Calculated properties

## HgCs2Te2 (Pbam)
DFT (PBEsol) results
cell volume per atom: 46.7 Å3/atom

## AlGaIn4P6 (P1), Mg_In (site 1 of 4), 1 in 16
MACE-MPA-0 (machine-learned potential) results
substitutional energy: -0.61 eV

## Ag3In (P-3m1), (10-10) surface, 7.8 Å film
r2SCAN meta-GGA results
work function φ: 4.22 eV

## NbTaLiNaO6 (R3)
HSE06@PBE results
theoretical band gap Eg: 5.11 eV

## 2H-GaAs(11-20) surface, 10.1 Å film
Tersoff (force field) results
surface energy: 0.92 J/m2
expt.: GaAs (zinc-blende, F-43m): surface energy 0.86 J/m² ((110) face)

## Sn4SrBa3O12 (Im-3m)
DFT (PBEsol) results
conduction-band effective mass: 0.16 m0

## ZnGaInO4(11-20) surface (R3m), 6.7 Å film
SevenNet-0+D3(BJ) (machine-learned potential) results
surface energy: 1.19 J/m2

## SnGe2C3 (Cc), B_C (site 2 of 3), 1 in 18
DFT (PBEsol) results
a-axis length: 5.795 angstrom
b lattice parameter: 10.05 angstrom
unit cell dimension c: 5.782 angstrom
mean dopant–neighbour distance over the 4 closest atoms: 2.084 angstrom
per-atom volume change ΔV/V0: 0.867 %

## ReMnS4 (P-1)
PET-OMat-S+D3(BJ) (machine-learned potential) results
cell volume per atom: 16.7 Å3/atom

## AlMg (R-3m)
r2SCAN meta-GGA results
near-Fermi-level density of states (DOS, window half-width ≈ 0.4 eV): 0.405 states/eV per atom

## ordered Si2.5Ge0.5C2 (Cm), neutral V_Si (site 4 of 5), 30-atom cell
r2SCAN meta-GGA results
mean outward NN displacement Δr around the defect: 0.356 angstrom
maximum host-atom displacement: 0.852 angstrom

## ReMo2WS8 (Pmm2), neutral H_i, 24-atom cell, from the pure elements
vdW-DF-C09 results
remark: doubtful: it includes the strain energy of another functional's geometry
defect formation enthalpy ΔHf: 1.32 eV

## AlGaInAs3(11-20) surface (P3m1), 4.2 Å film
HSE06 hybrid DFT results
ionization potential: 5.76 eV

## Na3LiBrCl3 (R3m)
PET-OMat-S (machine-learned potential) results
Voigt–Reuss–Hill shear modulus: 4.15 GPa
E_Hill: 11.52 GPa
maximum phonon frequency at Γ (simulation cell): 294.4 1/cm
alloy formation enthalpy from the P-43m parent compounds Na3LiBr4 and Na3LiCl4: 2.257 meV/atom
VRH Poisson's ratio: 0.389
speed of sound (longitudinal, polycrystalline): 3.496 km/s

## NiCu2Al4 (R3m)
EAM (force field) results
remark: without LO-TO splitting
highest phonon wavenumber at q = 0 (without LO–TO splitting): 290 1/cm

## MgCdTe2 (P3m1), neutral Te vacancy (next to 3 Cd and 1 Mg), 36-atom cell, from the pure elements
DFT (PBEsol) results
defect formation enthalpy ΔHf: 2.68 eV

## Ga2InCu3S3Se3 (P31m)
PET-MAD-S 1.6 (machine-learned potential) results
cell volume per atom: 21.3 Å3/atom

## Li2O (Fm-3m), (110) surface, 11.5 Å film
PW91 results
remark: doubtful: it includes the strain energy of another functional's geometry
surface energy: 0.92 J/m2

## zhangpeishanite (BaFCl), (100) face, 4.3 Å film
PBE0@PBE results
ionization potential: 8.59 eV

## ordered Ga0.75Al0.25N (P3m1), Mg_Al, 1 in 4
DFT (PBEsol) results
substitutional energy: 3.07 eV

## Si6GeC5 (P31m), neutral Si_C (site 2 of 2), 36-atom cell, from the pure elements
WC results
remark: doubtful: it includes the strain energy of another functional's geometry
defect formation enthalpy ΔHf: 2.11 eV

## GaInNSb(11-20) surface (R3m), 5.8 Å film
PET-MAD-S 1.6 (machine-learned potential) results
surface energy: 0.48 J/m2

## alpha-Zr(11-20) surface, 6.4 Å film
DFT-LDA results
remark: doubtful: it includes the strain energy of another functional's geometry
surface energy: 1.86 J/m2
expt.: Zr (α (hcp), P63/mmc): mean surface energy 1.9 J/m²

## PbRuFe2(110) surface (Fm-3m), 8.7 Å film
DFT (PBEsol) results
theoretical band gap Eg: 0.00 eV

## NiIrSi2 (Pmm2)
MS2 results
remark: doubtful: it includes the strain energy of another functional's geometry
enthalpy of formation: -0.34 eV atom⁻¹

## ThCr2Si2-type Co2LaP2(101) surface, 7.1 Å film
DFT (PBE) results
work function φ: 3.99 eV

## wolframite-type ScTaO4 (P2/c), (010) surface, 5.7 Å film
r2SCAN+D3(BJ) results
conduction band minimum below the vacuum level: 2.96 eV

## α-quartz SiO2 (P3221), (0001) surface, 9.1 Å film
PBE+D3(BJ) results
ionization potential: 8.42 eV
expt.: SiO2 (amorphous): ionisation energy 9.4 eV

## CuAu-ordered AlInAs2 (P-4m2)
PBE0 results
theoretical band gap Eg: 2.14 eV

## In6P5As (C222), neutral H_i, 24-atom cell
r2SCAN meta-GGA results
maximum host-atom displacement: 0.477 angstrom

## gamma-GaSe (R3m), 2D form, 2 layers
r2SCAN+D3(BJ) results
conduction band minimum below the vacuum level: 3.64 eV
expt.: GaSe (phase not stated): electron affinity 3.35 eV

## ordered Ga0.5Al0.5P(100) surface (P-4m2), 17.5 Å film
DFT (PBE) results
ionization potential: 5.49 eV